| Crystal | Space group | System | Theory | Remark | c-axis phonon thermal conductivity κ$_{ph}$ at T = 300 K [W/m-K] |
|---|---|---|---|---|---|
| Al$_{6}$PAs$_{5}$ | No. 115 | - | PBEsol | doubtful: two programs disagree under PBEsol | 31.83 |
| GaAl$_{2}$N$_{3}$ | No. 139 | -0.8% equibiaxial strain in (001) | PBEsol | doubtful | 21.07 |